According to r²SCAN, tetragonal Rh-Pd-Zn compound Rh$_{2}$PdZn$_{4}$ (I4/mmm, no. 139) has a resistivity–mean free path product along the worst axis of 29.9 ×10⁻¹⁶ Ω m².
According to r²SCAN, rhombohedral Y-Pd-Zn-Al compound YPd$_{4}$ZnAl$_{2}$ (R$\bar{3}$m, no. 166) has a resistivity–mean free path product along the worst axis of 20.1 ×10⁻¹⁶ Ω m².
According to r²SCAN, SrLaMg (I4mm) has a resistivity–mean free path product along the worst axis of 324 ×10⁻¹⁶ Ω m².
At the r²SCAN level, tetragonal Hf-Ti-Ga compound HfTi$_{2}$Ga$_{2}$ (P4/mbm, no. 127) shows a resistivity–mean free path product along the worst axis of 30.9 ×10⁻¹⁶ Ω m².
According to r²SCAN, Ti6O (P-31c) has a resistivity–mean free path product along the worst axis of 26.6 ×10⁻¹⁶ Ω m².
At the r²SCAN level, trigonal Ca-Pd-Au compound Ca$_{4}$Pd$_{2}$Au$_{3}$ (P$\bar{3}$m1, no. 164) shows a resistivity–mean free path product along the worst axis of 22.8 ×10⁻¹⁶ Ω m².
According to r²SCAN, tetragonal lanthanum ruthenium arsenide (LaRu$_{2}$As$_{2}$) (P4/nmm, no. 129) has a resistivity–mean free path product along the worst axis of 26.0 ×10⁻¹⁶ Ω m².
According to r²SCAN, monoclinic Pd-Ag compound Pd$_{2}$Ag$_{5}$ (C2/c, no. 15) has a resistivity–mean free path product along the worst axis of 14.2 ×10⁻¹⁶ Ω m².
At the r²SCAN level, orthorhombic ordered ZnGa$_{0.8}$Al$_{0.2}$ (Pmmn, no. 59) shows a resistivity–mean free path product along the worst axis of 14.6 ×10⁻¹⁶ Ω m².
At the r²SCAN level, NiPt9Ga2 (P4/mmm) shows a resistivity–mean free path product along the worst axis of 17.4 ×10⁻¹⁶ Ω m².
According to r²SCAN, orthorhombic Sc-V-Ru compound ScVRu (Cmcm, no. 63) has a resistivity–mean free path product along the worst axis of 29.7 ×10⁻¹⁶ Ω m².
At the r²SCAN level, In7Ga3 (P-1) shows a resistivity–mean free path product along the worst axis of 18.4 ×10⁻¹⁶ Ω m².
At the r²SCAN level, SrNi5Sb2 (Immm) shows a resistivity–mean free path product along the worst axis of 20.8 ×10⁻¹⁶ Ω m².
At the r²SCAN level, tetragonal Sc-Hf-Ru compound Sc$_{4}$HfRu$_{5}$ (P4/mmm, no. 123) shows a resistivity–mean free path product along the worst axis of 9.44 ×10⁻¹⁶ Ω m².
According to r²SCAN, orthorhombic Y-Cu compound YCu (Cmcm, no. 63) has a resistivity–mean free path product along the worst axis of 18.7 ×10⁻¹⁶ Ω m².
According to r²SCAN, monoclinic Hf-Pd-Zn compound Hf$_{2}$Pd$_{3}$Zn$_{2}$ (C2/m, no. 12) has a resistivity–mean free path product along the worst axis of 22.5 ×10⁻¹⁶ Ω m².
At the r²SCAN level, trigonal zirconium niobium indium carbide (ZrNb$_{3}$In$_{2}$C$_{2}$) (P3m1, no. 156) shows a resistivity–mean free path product along the worst axis of 37.1 ×10⁻¹⁶ Ω m².
According to r²SCAN, ScNiIrSi3 (I4/mmm) has a resistivity–mean free path product along the worst axis of 29.2 ×10⁻¹⁶ Ω m².
At the r²SCAN level, MgIn2Sn (P4mm) shows a resistivity–mean free path product along the worst axis of 10.4 ×10⁻¹⁶ Ω m².
According to r²SCAN, rhombohedral Zr-Ta-Fe compound Zr$_{3}$TaFe$_{8}$ (R3m, no. 160) has a resistivity–mean free path product along the worst axis of 16.4 ×10⁻¹⁶ Ω m² and a spin polarization of the current of 9 %.
According to r²SCAN, tetragonal Ca-Mg-Ag compound CaMg$_{8}$Ag$_{4}$ (I4/mmm, no. 139) has a resistivity–mean free path product along the worst axis of 15.1 ×10⁻¹⁶ Ω m².
At the r²SCAN level, monoclinic Ti-Ni-Pd compound Ti$_{3}$NiPd$_{3}$ (C2/m, no. 12) shows a resistivity–mean free path product along the worst axis of 23.3 ×10⁻¹⁶ Ω m² and a spin polarization of the current of 1 %.
At the r2SCAN+rVV10 level, orthorhombic magnesium indium tin selenide (MgInSn$_{2}$Se$_{5}$) (Cmc2$_{1}$, no. 36) shows a resistivity–mean free path product along the worst axis of 525 ×10⁻¹⁶ Ω m².
At the r²SCAN level, orthorhombic Au$_{3}$GeBi$_{2}$ (Imm2, no. 44) shows a resistivity–mean free path product along the worst axis of 18.2 ×10⁻¹⁶ Ω m².